Simulation summary

According to RPBE-D3//r2SCAN+rVV10, hexafluorobutadiene adsorbed on amorphous HfO2 with 6.7 OH per nm² (molecular adsorption, coverage 0.84 nm⁻²) (remark: not checked against measurements; one small patch, and a learned potential made the glass) has an adsorption energy (negative if bound) of -0.46 eV.
At the LAK on r2SCAN geometries level, an In atom (neighbours O at 2.11, 2.14, 2.19, 2.20, 2.21 and 2.38 Å; nearest metal Zn at 2.97 Å; 5.03 Å from the defect) at an O vacancy (charge +1; the missing O was bonded to 2 In and 2 Ga; nearest metals In at 2.1 Å, Ga at 2.3 Å, In at 2.3 Å, Ga at 2.4 Å and In at 3.0 Å) in amorphous phase of In-Ga-Zn-O with 3:2:1 cation stoichiometry (remark: not checked against measurements; a learned potential made the glass; it may ionize in a larger cell; the isotropic part lacks core polarization; this form is never the stable one in HSE06) shows a ¹¹⁵In Fermi contact hyperfine coupling of 177 MHz, a principal value of A(¹¹⁵In) with the smallest magnitude of 176 MHz, a principal hyperfine parameter A<sub>ii</sub> of ¹¹⁵In (second largest in magnitude) of 176 MHz and a principal value of A(¹¹⁵In) with the largest magnitude of 179 MHz.
According to rev-vdW-DF2//r2SCAN+rVV10, the reaction O-H* + O-ZrCl3* → (O)2ZrCl2* + HCl (later ligand exchange; following O-H* + ZrCl4 → O-ZrCl3* + HCl; the grafted Zr is bonded to one O and one OH of the surface) on a-SiO<sub>2</sub> with 4.1 OH/nm² (cell cross-section 1.45 nm² parallel to the surface) (remark: not checked against measurements; one patch of a glass that a learned potential made) has a ΔE to the non-interacting products (reaction energy) of 0.70 eV, an E<sub>rxn</sub>, adsorbed final state, no desorption of 0.44 eV and an energy required to desorb the gaseous product of 0.26 eV.
According to HSE06-D3(BJ)//r2SCAN+rVV10, the reaction N-H* + WCl5 → N-WCl4* + HCl (first ligand exchange) on β-Si3N4(0001) with 6.0 NH2 and 6.0 NH per nm² (1.50 nm² cell) (remark: not checked against measurements; other bonds change too) has an energy of reaction between isolated reactants and isolated products of -2.11 eV.
According to PBEsol, polar o-HfO<sub>2</sub> with 6.25% of the cations replaced by Sc and 1.56% of the O sites left vacant as compensation (coherently strained (111) film, +1% biaxial, disorder represented by one Hf<sub>30</sub>Sc<sub>2</sub>O<sub>63</sub> quasirandom cell, single ferroelectric domain, 1-axis long, 3-axis parallel to the fluorite-referenced polarization) (remark: not checked against measurements) has an out-of-plane d<sub>33</sub>,f of a substrate-clamped film of -0.69 pm/V.
According to HSE06 on r2SCAN geometries, an O atom (bonded to 1 In and 2 Zn; 3.73 Å from the defect) at an O vacancy (charge +2; the missing O was bonded to 1 In and 2 Zn; nearest metals In at 2.4 Å, Zn at 2.4 Å, Zn at 2.7 Å, In at 3.6 Å and In at 3.7 Å) in amorphous In-Zn-O with In:Zn = 5:1 (remark: such values missed their lab check; a learned potential made the glass) has a C_Q(¹⁷O) of 5.36 MHz.
According to DD-PBE0, F_O in amorphous In-Ga-Zn-O (In:Ga:Zn = 2:2:1) (on a threefold-coordinated O site with In neighbors at 2.05, 2.07 and 2.14 Å in the pristine host) (remark: a learned potential made the glass; not checked against measurements; one site in one model; includes a lasting rearrangement of the glass) has an E<sub>c</sub> − ε(+/−) of -0.47 eV.
At the scalar-relativistic PBE0 level, an isolated pair of neutral In and Bi atoms (lowest electronic state found, relative to the separate atoms) (remark: not checked against measurements) shows a pair interaction energy at an interatomic distance of 0.9 Å of 560.9 eV, a pair interaction energy at an interatomic distance of 1 Å of 356.9 eV and a pair interaction energy at an interatomic distance of 1.1 Å of 227.8 eV.
At the r²SCAN level, In replacing Ru at the peak of the γ-surface path for a 1/3[1-100] displacement on (0001) in ruthenium metal (Ru) (P6<sub>3</sub>/mmc, hexagonal) (remark: not checked against measurements; the reference site may not be converged) shows a segregation energy at the site closest to the fault plane (negative = bound) of -0.857 eV and a Δγ per 1% of sites (dilute random solution estimate) of -36.1 mJ/m².
According to PBE0-D3(BJ), gaseous TeClBr has a d(Te-Cl), centre to ligand of 2.322 angstrom, a d(Te-Br), centre to ligand of 2.470 angstrom, an intrinsic atomic orbital charge on the central Te of 0.51 e and a Bader charge of the central Te atom of 0.78 e.
According to PBEsol ΔSCF on r2SCAN+rVV10 geometries, a surface Al atom (bonded to 3 O, and to F of the adsorbate; 0.5 Å above the adsorbate-free surface's top heavy atom; one of 2 alike) beside reacted SiF2 (split into Si (on O) and 2 × F (on Al)) on bare α-Al2O3(0001) (coverage 0.73 per nm²) (remark: its lab check passed, but had no case like this; other products may be lower) has a ΔE<sub>B</sub>(Al 2p3/2) relative to the substrate line of -0.29 eV.
At the HSE06 level, interstitial H in a stack of amorphous HfO2 between TiN(001) electrodes (3.2 Å inside the electrode from interface 1, 8.6×10¹³ per cm²) (remark: one site in one model; not checked against measurements) shows an E<sub>form</sub> (E<sub>F</sub> = electrode Fermi level, μ referenced to molecular H<sub>2</sub>) of 2.35 eV.
At the scalar-relativistic r2SCAN level, an isolated pair of neutral He and Re atoms (lowest electronic state found, relative to the separate atoms) (remark: not checked against measurements; lacks spin-orbit coupling, which matters here) shows a pair interaction energy at an interatomic distance of 1.2 Å of 8.462 eV, a pair interaction energy at an interatomic distance of 1.3 Å of 5.742 eV, a pair interaction energy at an interatomic distance of 1.4 Å of 4.169 eV, a pair interaction energy at an interatomic distance of 1.5 Å of 3.228 eV, a pair interaction energy at an interatomic distance of 1.6 Å of 2.342 eV and a pair interaction energy at an interatomic distance of 1.8 Å of 1.341 eV.
According to r²SCAN, As substituting for Si at the (001) stacking fault in titanium disilicide (TiSi<sub>2</sub>) (Fddd, orthorhombic) (R = 1/4[110], b < a < c setting) (remark: not checked against measurements) has a segregation energy at the site closest to the fault plane (negative = bound) of -0.089 eV.
At the B2GP-PLYP-D3(BJ)//ωB97X-D3(BJ) level, gaseous Ru(OH)4⁻ (quartet, anion of: tetrahydroxoruthenium) (remark: the doublet is spin-contaminated, so the true gap may differ much) shows a ΔE<sub>el</sub>(quartet → doublet) of 0.66 eV.
According to r2SCAN ΔSCF, As<sub>Si</sub>–C<sub>i</sub> in 4H-silicon carbide (P6<sub>3</sub>mc, hexagonal) (4H polytype, charge -1, on the Si site with 4 C at 1.89 to 1.90 Å, atom: As with 4 C at 1.74 to 1.94 Å, part of the defect) (remark: such values missed their lab check) has an As 3d core-level shift with respect to As_Si in the +1 charge state of -1.91 eV, an initial-state As 3d binding-energy shift with respect to the As_Si defect with charge +1 of -1.78 eV and a core-hole screening contribution to the As 3d binding-energy shift with respect to substitutional As_Si with charge +1 of -0.13 eV.
At the r2SCAN ΔSCF on r2SCAN+rVV10 geometries level, a C atom (in C6H15InN; bonded to 2 H, N and C) of reacted (3-dimethylaminopropyl)dimethylindium (split into C6H15InN (on O) and CH3 (on In)) on clean amorphous InGaZnO<sub>4</sub> surface (adsorbed at a surface density of 0.86 × 10¹⁴ per cm²) (remark: not checked against measurements; one small patch, and a learned potential made the glass; other products may be lower) shows a core-level C 1s binding-energy shift (relative to C bonded to 2 H, N and C in gaseous InMe2(dmp)) of 0.04 eV, an initial-state part of the C 1s shift (relative to C bonded to 2 H, N and C in gaseous InMe2(dmp)) of 1.04 eV and a final-state (screening) part of the C 1s shift (relative to C bonded to 2 H, N and C in gaseous InMe2(dmp)) of -1.00 eV.
According to r²SCAN, substitutional W on the Ru sublattice at an anti-phase boundary on (110) in ruthenium aluminide (RuAl) (Pm-3m, cubic) (1/2[1-11] shift, after a sideways translation away from the ideal geometry) (remark: not checked against measurements; the reference site may not be converged) has a segregation energy at the site closest to the fault plane (negative = bound) of -0.289 eV.
At the r2SCAN+rVV10 level, an unsupported 5-cation-layer ZrO<sub>2</sub> (111) slab cleaved from the monoclinic P21/c phase (double-sided H<sub>2</sub>O adsorption, 4 per side per 49 Å² cell) (remark: not checked against measurements) shows an avg. bond length (cation layer no. 1 from the surface, top/bottom avg.) of 2.145 angstrom, an avg. bond length (cation layer no. 2 from the surface, top/bottom avg.) of 2.140 angstrom and an avg. bond length (cation layer no. 3 from the surface, top/bottom avg.) of 2.141 angstrom.
According to HISS, an N dangling bond bonded to two Si, close to the interface of Si<sub>3</sub>N<sub>4</sub> on (001) Si (3.5 Å into the amorphous Si3N4 from interface 2, total charge 0, reaction: N• + H2 → N-H + H) (remark: one path at one site in one model; the released atom ends up bonded, not free; not checked against measurements) has an apparent activation energy relative to the separated neutral dangling bond and gas-phase H<sub>2</sub> of 0.78 eV and a reaction energy from isolated reactants to isolated products of -0.42 eV.
At the PBE0-D3(BJ)//ωB97X-D3(BJ) level, the gas-phase ion-pair formation e⁻ + Al(C5Me5)Me → Al(C5Me5)⁺ + CH3⁻ + e⁻ (remark: not checked against measurements) shows a thermochemical reaction threshold ΔE(0 K) of 8.14 eV.
According to DD-RSH-CAM, the point defect B<sub>Se</sub> in GeAsSe (Pnna, orthorhombic) (remark: a further charge may be stable) has a highest stable charge state of 1 e.
According to r²SCAN, a Ga atom (bonded to 4 O at 1.82 to 1.87 Å) in amorphous In-Ga-Zn oxide (In:Ga:Zn = 2:1:2) (defect-free, quenched sample 1) (remark: such values missed their lab check; a learned potential made the glass) has a quadrupole interaction constant C_Q of the ⁷¹Ga nucleus of 11.1 MHz and a quadrupolar asymmetry parameter η<sub>Q</sub> of 0.65.
According to r2SCAN-D4//PBE0-D3(BJ), the gas-phase reaction Mg(acnac)2 → Mg(acnac) + acnac (acnac: 4-methylamino-3-penten-2-onato) (remark: not checked against measurements) has a ΔH<sub>diss</sub>(298 K) of the bond of 474.6 kJ/mol.